Calculated properties

| Crystal | Space group | System | Theory | Remark | Result |
|---|---|---|---|---|---|
| gallium monoarsenide | - | tellurium replacing arsenic complexed with a vacant arsenic site (Te_As–Va_As), defect charge of +2 | r²SCAN | such values missed their lab check; one k-point can split like atoms by about 0.3 eV | initial-state As 3d core-level shift (CLS) in binding energy vs. pristine bulk, mean over 2 atoms 3.4 Å from the defect centre 0.32 eV; initial-state As 3d core-level shift (CLS) in binding energy vs. pristine bulk, mean over 2 atoms 3.6 Å from the defect centre 0.64 eV; initial-state As 3d core-level shift (CLS) in binding energy vs. pristine bulk, mean over 2 atoms 5.2 Å from the defect centre 0.32 eV; initial-state chemical shift of the arsenic 3d binding energy for one atom 5.3 Å from the centre of the defect, referenced to the perfect lattice 0.56 eV; initial-state chemical shift of the arsenic 3d binding energy for one atom 5.7 Å from the centre of the defect, referenced to the perfect lattice 0.47 eV |
| zinc-blende AlAs | F-43m | Si on Al's site next to Te on As's site, charge 0 | r²SCAN | such values missed their lab check; one k-point can split like atoms by about 0.3 eV | initial-state As 3d core-level shift (CLS) in binding energy vs. pristine bulk, mean over 3 atoms 2.6 Å from the defect centre 0.16 eV; initial-state As 3d core-level shift (CLS) in binding energy vs. pristine bulk, mean over 3 atoms 5.0 Å from the defect centre -0.08 eV; initial-state chemical shift of the arsenic 3d binding energy for one atom 6.4 Å from the centre of the defect, referenced to the perfect lattice -0.11 eV |
| CuAu-I ordered GaInAs2 | P-4m2 | tin replacing indium complexed with a vacant indium site (Sn_In–Va_In), alternating In and Ga (001) planes (real alloy largely random), charge state -2 | r²SCAN | such values missed their lab check; one k-point can split like atoms by about 0.3 eV | initial-state chemical shift of the arsenic 3d binding energy for one atom 1.4 Å from the centre of the defect, referenced to the perfect lattice -0.48 eV; initial-state As 3d core-level shift (CLS) in binding energy vs. pristine bulk, mean over 2 atoms 3.0 Å from the defect centre -0.89 eV; initial-state As 3d core-level shift (CLS) in binding energy vs. pristine bulk, mean over 2 atoms 3.4 Å from the defect centre -0.10 eV; initial-state chemical shift of the arsenic 3d binding energy for one atom 4.0 Å from the centre of the defect, referenced to the perfect lattice -0.91 eV; initial-state chemical shift of the arsenic 3d binding energy for one atom 4.5 Å from the centre of the defect, referenced to the perfect lattice 0.02 eV |
| cubic boron monoarsenide | - | arsenic-on-boron antisite defect complexed with an arsenic-on-boron antisite defect (As_B–As_B), defect charge of 0 | r²SCAN | such values missed their lab check; one k-point can split like atoms by about 0.3 eV | initial-state chemical shift of the arsenic 3d binding energy for one atom 3.8 Å from the centre of the defect, referenced to the perfect lattice -0.11 eV |